First-principles data

Crystal; Space group; System; Functional; Remark; Result
NbN; P-6m2; cadmium diffusion via vacancies, on N's site, paired with a vacancy of N; r²SCAN; "not checked against measurements; a structure wasn't relaxed in its final electronic state"; vacancy–solute binding energy, positive for attraction 0.74 eV
carbon substituting for oxygen near the interface of amorphous HfO2 on amorphous InGa3Zn2O8; -; 6.8 Å into the amorphous InGa3Zn2O8 from interface 2; HISS; "one site in one model; one charge is only metastable; the glass itself may hold the carrier; the defect moves or rebonds away from this site; includes a wider rearrangement of the stack; an unsure charge correction; its depth differs with its charge; the same calculation in HSE06 missed its lab check"; Et − Ev (+6/+4), a-InGa3Zn2O8 4.02 eV
hydroxylated monoclinic HfO2(001), with 7.6 bridging OH per nm²; -; "band of the antisymmetric Hf-O stretch of OH bonded to two Hf (mixed with the antisymmetric Hf-O stretch of O bonded to two Hf and Mo; 2 modes per cell) at the reacting site before the step O-H* + O-MoO2Cl* → (O)2MoO2* + HCl (earlier: MoO2Cl2 binds at O-H and loses Cl as HCl), 1.1 nm² cell"; GGA-PBEsol; "not checked against measurements; less sure, as it couples to atoms that were held"; IR intensity per cell with the field normal to the surface 6.2 km/mol
wet-etch step in which aqueous H2O2 breaks the Sc-O bond of the Sc2O3 cluster model Sc(OH)F(H2O)-OSc(OH)2(H2O) while keeping its own O-O bond; -; 3 further explicit waters, etchant at 1 mol/L, a path on which the metal first binds the new group; PBE0-D3(BJ)/SMD//B3LYP-D4; "this method missed its lab check; the change with temperature is unreliable; the metal has fewer neighbors than in many solids, so may react far more easily than its film; the metal may hold too few waters; ωB97M-V's barriers on metals are below measured ones; forms with a further bridge, which can be much lower, were left out"; log10 of the Eyring rate constant per bond (s⁻¹) at 80 °C and 1 M etchant 7.3
ceria (CeO2); Fm-3m; Be on Ce's site; DD-RSH-CAM; "r2SCAN misplaces the host's 4f levels; a charge may not be stable"; "(4+/3+) transition level above the valence band 1.55 eV; (4+/3+) transition level below the conduction band 3.58 eV; (3+/2+) triple donor level above the valence band 1.78 eV; (3+/2+) triple donor level below the conduction band 3.36 eV"
a-InGaZnO (In:Ga:Zn = 2:1:3); -; O atom (bonded to 2 In and 1 Zn at 1.96 to 2.15 Å), defect-free, quenched sample 7; r²SCAN; "such values missed their lab check; a learned potential made the glass"; "C_Q(¹⁷O) 3.61 MHz; EFG tensor asymmetry 0.59"
baddeleyite (ZrO2); -; hydrogen-tantalum pair (H(i)–Ta(Zr)), charge -1, spin 1/2, about C1 symmetry, nucleus: Zr with 7 O at 2.07 to 2.26 Å, 3.53 Å from the atom with the most spin; r²SCAN on HSE06 geometries; -; integrated spin magnetization in the atom's Voronoi volume 0.014 electrons
H-decorated N_O defect in the near-interface region of a-Al2O3 on bixbyite In2O3(001); -; 2.5 Å into the bixbyite In2O3 from interface 1; HSE; "one site in one model; one charge is only metastable; the passivant doesn't stay bonded at the defect; includes a wider rearrangement of the stack; an unsure charge correction; its depth differs with its charge; this method missed its lab check"; +4/+3 thermodynamic transition level with respect to the VBM of bixbyite In2O3 2.86 eV